{"compound": "excess hydrogen atom in a-W4N", "system": "mean over cells", "method": "r²SCAN on a learned potential's geometries", "remark": "a learned potential made the glass; too high, as those sites weren't relaxed in DFT", "median ΔE of the other sites relative to the lowest-energy site [eV]": 0.74}